When the reaction RuO4 → RuO3* + O* at a full inhibitor layer of 1-octanethiol (bound by OctSH → C8H17S* + ½ H2; 5.6 per nm²), less one molecule per cell, on bare TiN(100) (1.78 nm² cell) is calculated with r2SCAN+rVV10 (remark: not checked against measurements; from a constrained structure, not a true saddle; the reference layer relaxed to a lower form), the TS energy relative to separated reactants is -4.85 eV, the reaction barrier from the adsorbed state is 0.96 eV and the change in transition-state energy on inhibition, inhibited minus uninhibited, most favourable site on each surface is 2.14 eV.
We ran HSE06-D3(BJ)//r2SCAN+rVV10 on the reaction N-H* + Ru(tmm)(CO)3 → N-Ru(CO)3(tmm·H)* (Ru(tmm)(CO)3 = tricarbonyl(trimethylenemethane)ruthenium) on aminated monoclinic HfO2(001), with 3.8 bridging NH2 and 3.8 bridging OH per nm² (1.06 nm² cell) (remark: r2SCAN+rVV10 missed its lab check on barriers; the slab has a lower form) and found that its TS energy relative to separated reactants is 0.90 eV.
When the reaction Hf(MeCp)2Me2 → Hf(MeCp)Me2* + MeCp* (Hf(MeCp)2Me2 = dimethylbis(methylcyclopentadienyl)hafnium) at a full inhibitor layer of aniline (bound by aniline → C6H6N* + ½ H2; 1.9 per nm²), less one molecule per cell, on bare Ru(0001) (1.57 nm² cell) is calculated with rev-vdW-DF2//r2SCAN+rVV10 (remark: not checked against measurements; from a constrained structure, not a true saddle; other bonds change too), the TS energy relative to separated reactants is -1.47 eV and the change in transition-state energy on inhibition, inhibited minus uninhibited, most favourable site on each surface is 0.89 eV.
We ran rev-vdW-DF2//r2SCAN+rVV10 on the reaction AlEt3 → C6H14Al* + H* (by C-H scission; AlEt3 = triethylaluminium) at a full inhibitor layer of butanethiol (bound by BuSH → C4H9S* + ½ H2; 6.1 per nm²), less one molecule per cell, on clean W(110) surface (cell footprint 1.48 nm²) (remark: not checked against measurements; from a constrained structure, not a true saddle; the inhibitors move aside, over an unknown barrier; the reference layer relaxed to a lower form; the top may be a constrained point on the way into the layer) and found that its TS energy relative to separated reactants is 0.83 eV and its change in transition-state energy on inhibition, inhibited minus uninhibited, most favourable site on each surface is 2.74 eV.
We ran optB88-vdW//r2SCAN+rVV10 on the reaction [C2H5S]* + HfCl4 → Cl* + [C2H5S]HfCl3 at a full inhibitor layer of diethyl disulfide (bound by Et2S2 → 2 C2H5S*; 2.7 per nm²) on clean Cu(111) surface (cell footprint 1.48 nm²) (remark: not checked against measurements; from a constrained structure, not a true saddle; the products lie above the transition state; the top may be a constrained point on the way into the layer) and found that its TS energy relative to separated reactants is -0.59 eV.
When the reaction Ru(acac)3 → C15H20O6Ru* + H* (by C-H scission, on the surface's metal atoms; Ru(acac)3 = tris(acetylacetonato)ruthenium) on bare cubic TaN(100), distorted (1.54 nm² cell) is calculated with r2SCAN+rVV10 (remark: this method missed its lab check on barriers; a structure isn't fully relaxed; crowded by its periodic images; the ideal slab's distortion is peculiar to this cell), the TS energy relative to separated reactants is -6.19 eV.
We ran HSE06-D3(BJ)//r2SCAN+rVV10 on the reaction Ru(PhEt)(Et-chd) → Ru(PhEt)* + Et-chd (Ru(PhEt)(Et-chd) = (1-ethyl-1,4-cyclohexadiene)(ethylbenzene)ruthenium) on Al₂O₃ (amorphous, bare surface) (cell footprint 1.11 nm²) (remark: r2SCAN+rVV10 missed its lab check on barriers; a higher saddle may lie on the way; a lower path may exist; crowded by its periodic images; one patch of a glass that a learned potential made; the saddle may be that of another motion) and found that its TS energy relative to separated reactants is -0.19 eV.
We ran optB88-vdW//r2SCAN+rVV10 on the reaction MoCl5 → MoCl4* + Cl* at a full inhibitor layer of bis(dimethylamino)dimethylsilane (bound by SiMe2(NMe2)2 + H* → SiC4H12N* + C2H7N; 2.0 per nm²), less one molecule per cell, on amorphous MoO₃, OH coverage 4.1 nm⁻² (native MoOx model) (cell footprint 1.46 nm²) (remark: not checked against measurements; one patch of a glass that a learned potential made; the reference layer relaxed to a lower form; the top may be a constrained point on the way into the layer) and found that its TS energy relative to separated reactants is -0.78 eV, its reaction barrier from the adsorbed state is 0.73 eV and its change in transition-state energy on inhibition, inhibited minus uninhibited, most favourable site on each surface is 0.10 eV.
We ran RPBE//r2SCAN+rVV10 on the reaction Ru(EtCp)(NC4H4) → C11H12NRu* + H* (by C-H scission; Ru(EtCp)(NC4H4) = (ethylcyclopentadienyl)(pyrrolyl)ruthenium) on bare Pt(111) (1.07 nm² cell) (remark: r2SCAN+rVV10 missed its lab check on barriers; its electronic state is in doubt) and found that its TS energy relative to separated reactants is 0.94 eV and its largest barrier from any local minimum along the path is 0.97 eV.
When the reaction Ru(EtCp)2 → Ru(EtCp)* + EtCp* (Ru(EtCp)2 = bis(ethylcyclopentadienyl)ruthenium) at a full inhibitor layer of aniline (bound by aniline + OH* → C6H6N* + H2O; 4.9 per nm²) on hydroxyl-covered wurtzite ZnO(0001) (bridging OH coverage 5.6 nm⁻²) (cell footprint 1.44 nm²) is calculated with r2SCAN+rVV10 (remark: not checked against measurements; from a constrained structure, not a true saddle; the polar slab has an unscreened field), the TS energy relative to separated reactants is 8.85 eV, the reaction barrier from the adsorbed state is 9.63 eV and the change in transition-state energy on inhibition, inhibited minus uninhibited, most favourable site on each surface is 8.43 eV.
When the reaction O-H* + ZrCp(NMe2)3 → O-Zr(C5H5)(NMe2)2* + HNMe2 (ZrCp(NMe2)3 = (cyclopentadienyl)tris(dimethylamido)zirconium) at a full inhibitor layer of (dimethylamino)trimethylsilane (bound by SiMe3(NMe2) + H* → SiC3H9* + C2H7N; 2.8 per nm²), less one molecule per cell, on a-SiO₂ with an OH site density of 4.1 sites/nm² (cell footprint 1.45 nm²) is calculated with ωB97M-V//r2SCAN+rVV10 (remark: not checked against measurements; an unconfirmed saddle; one patch of a glass that a learned potential made; the slab has a lower form), the TS energy relative to separated reactants is -0.68 eV and the reaction barrier from the adsorbed state is 0.15 eV.
We ran rev-vdW-DF2//r2SCAN+rVV10 on the reaction N-H* + MoO2Cl2 → N-MoO2Cl* + HCl at a full inhibitor layer of octylphosphonic acid (bound by OctPO3H2 + NH2* → PC8H18O3* + NH3; 4.3 per nm²), less one molecule per cell, on a-Si₃N₄ with an areal density of 4.3 per nm² for NH₂ and 4.3 per nm² for NH (cell footprint 1.16 nm²) (remark: not checked against measurements; an unconfirmed saddle; its edge-sharing tetrahedra may be unusually reactive; one patch of a glass that a learned potential made; the reference layer relaxed to a lower form; the slab has a lower form) and found that its TS energy relative to separated reactants is 1.01 eV and its reaction barrier from the adsorbed state is 1.45 eV.